Computed values

crystal; symmetry; system; expt.; method; remark; result
marcasite-type OsP2; Pnnm; -1% uniaxial strain along [100]; -; PBEsol; -; "strain energy E_s 1.644 meV atom⁻¹; uniaxial stress (+ tensile, − compressive) -3.577 GPa"
wurtzite SeZn; P6_3mc; -; "SeZn (F-43m): longitudinal speed of sound = 4.58 km/s, transverse speed of sound = 2.46 km/s, Debye temperature = 271.7 K (calorimetric, extrapolated to 0 K); SeZn (sphalerite, F-43m): Poisson's ratio = 0.28 (CVD material)"; r2SCAN+D3(BJ); -; "elastic stiffness coefficient c33 133.8 GPa; elastic stiffness coefficient c44 25.10 GPa; Poisson's ratio ν_H in the Hill approximation 0.307; polycrystalline P-wave velocity 4.491 km/s; shear sound speed (polycrystalline) 2.370 km/s; elastic-constant Debye temperature T_D 280.5 K"
Br3I3Zr2; Pm; at 0.5 GPa; -; PBE+D3(BJ); -; "longest I–neighbour distance in the first coordination sphere 2.896 Å; volume change -3.863 %"
CrN2Zr; P-6m2; -; -; PET-OMat-S (machine-learned potential); -; mean atomic volume 10.4 Å3/atom
GeMn6Sn; P4/mmm; -; -; PBE; not the ground state; mean atomic volume 13.3 Å3/atom
Ga2O3; Ia-3; -; -; r2SCAN; -; directionally averaged hole effective mass (harmonic mean) 1.817 m₀
C2Ni3Ta6V3; Imm2; -; -; PBE; -; "lattice parameter a 8.138 Å; lattice parameter b 8.164 Å; cell parameter along the c axis 11.55 Å"
C2TaW; P4/mmm; +1.5% biaxial strain in the (001) plane, other dimensions held; -; PET-OMAD-S (machine-learned potential); without LO-TO splitting; highest phonon wavenumber at q = 0 (without LO–TO splitting) 615 cm^-1
CoFe5NiPt; P4/mmm; +1.6% uniaxial strain along [010]; -; r2SCAN; -; net spin moment 2.11 μB/atom
TiMo2SnS8; C2/m; -; -; r2SCAN; -; formation energy per atom -0.80 eV per atom
Ag3AsCa3P2; P-6; -; -; PBEsol; -; formation energy per atom -0.81 eV per atom
CdO2Zn; P3m1; -1% biaxial strain in the (0001) plane; -; PBE+D3(BJ); -; "strain energy E_s 1.483 meV atom⁻¹; average in-plane normal stress (+ tensile, − compressive) -1.348 GPa"